DFT results

[DFT-r2SCAN] gamma′-trinickel aluminide, (001) in-plane biaxial strain of +1.6% (remark: without LO-TO splitting): ω_max(Γ) = 343 1/cm
[PET-OMAD-S (machine-learned potential)] Cd2STe (Pmn2_1), under 1.5 GPa (remark: without LO-TO splitting): ω_max(Γ) = 282 1/cm
[PET-OMat-S (machine-learned potential)] RuCu (I41/amd) (remark: without LO-TO splitting): ω_max(Γ) = 247 1/cm
[DFT-r2SCAN] HgInPTe (R3m), (10-10) in-plane biaxial strain of +1.5% (remark: without LO-TO splitting): ω_max(Γ) = 285 1/cm
[DFT-PBEsol] CoNi3 intermetallic (R-3m), (0001) in-plane biaxial strain of +2.4% (remark: without LO-TO splitting): ω_max(Γ) = 306 1/cm
[DFT-HSE06] Nb5Ni intermetallic (P4/mmm) (remark: without LO-TO splitting): ω_max(Γ) = 233 1/cm
[DFT-PBEsol] InAuAs2 (indium gold arsenide) (P2/m) (remark: without LO-TO splitting): ω_max(Γ) = 219 1/cm
[DFT-PBEsol] YTiN2 (yttrium titanium nitride) (R-3m), with the lattice vectors of YHfN2 (remark: without LO-TO splitting): ω_max(Γ) = 514 1/cm
[DFT-r2SCAN] AgAlSnS4 (silver aluminum tin sulfide) (I-4), (001) in-plane biaxial strain of +0.8% (remark: without LO-TO splitting): ω_max(Γ) = 448 1/cm
[DFT-HSE06] SrZnSi3 (strontium zinc silicide) (I4mm) (remark: without LO-TO splitting): ω_max(Γ) = 363 1/cm
[DFT-PBEsol] Sn4HgSeTe4 (R3m) (remark: without LO-TO splitting): ω_max(Γ) = 133 1/cm
[DFT-r2SCAN] ThOsH6 (thorium osmium hydride) (R-3m) (remark: without LO-TO splitting): ω_max(Γ) = 2121 1/cm
[HSE12] RbLi2Sb (rubidium lithium antimonide) (R-3m) (remark: without LO-TO splitting): ω_max(Γ) = 377 1/cm
[DFT-r2SCAN] SnSi5 (tin silicide) (P3m1) (remark: without LO-TO splitting): ω_max(Γ) = 493 1/cm
[DFT-r2SCAN] Ba2C2Te (C2/m) (remark: without LO-TO splitting): ω_max(Γ) = 1889 1/cm
[r2SCAN+D3(BJ)] NbSe2IBr (P-1) (remark: without LO-TO splitting): ω_max(Γ) = 344 1/cm
[rev-vdW-DF2] GeSiC2 (P-6m2), uniaxially strained by +1% along [1-100] (remark: without LO-TO splitting): ω_max(Γ) = 900 1/cm
[PET-OMat-S (machine-learned potential)] Na2Al2P2S (C2/m) (remark: without LO-TO splitting): ω_max(Γ) = 430 1/cm
[SevenNet-l3i5 (machine-learned potential)] NiCo2Pt intermetallic (P4/mmm) (remark: without LO-TO splitting): ω_max(Γ) = 262 1/cm
[DFT-HSE06] MoRh3Al2 (P4/mmm) (remark: without LO-TO splitting): ω_max(Γ) = 396 1/cm
[DFT-r2SCAN] GaAlO2 (gallium aluminum oxide) (R-3m) (remark: without LO-TO splitting): ω_max(Γ) = 726 1/cm
[HISS] KGaPo2 (I4/mcm) (remark: without LO-TO splitting): ω_max(Γ) = 211 1/cm
[DFT-r2SCAN] CsK2Au3Br6 (cesium potassium gold bromide) (C2/m) (remark: without LO-TO splitting): ω_max(Γ) = 247 1/cm
[PET-OMat-S (machine-learned potential)] Na3Ca3AsSb2 (P-62m) (remark: without LO-TO splitting): ω_max(Γ) = 223 1/cm
[DFT-PBEsol] YAu4Ag2 intermetallic (I4/mmm) (remark: without LO-TO splitting): ω_max(Γ) = 233 1/cm
[DFT-HSE06] NiAu4In intermetallic (P4/mmm) (remark: without LO-TO splitting): ω_max(Γ) = 197 1/cm
[rVV10] Nb4S3Se5 (P3m1) (remark: without LO-TO splitting): ω_max(Γ) = 348 1/cm
[PET-OMat-S (machine-learned potential)] BAlNAs (R3m) (remark: without LO-TO splitting): ω_max(Γ) = 976 1/cm
[DFT-PBEsol] In4BNP4 (R3m), with the lattice vectors of Ga4BNP4 (remark: without LO-TO splitting): ω_max(Γ) = 821 1/cm
[DFT-r2SCAN] Cd5S3Se2 (I-4m2), uniaxially strained by +2% along [001] (remark: without LO-TO splitting): ω_max(Γ) = 284 1/cm
[SevenNet-0 (machine-learned potential)] ZrNbN2 (zirconium niobium nitride) (P4/mmm), shear strain of +3.38% between the [110] and [001] directions (remark: without LO-TO splitting): ω_max(Γ) = 377 1/cm
[rVV10] Sb4Se3 (Pnma) (remark: without LO-TO splitting): ω_max(Γ) = 194 1/cm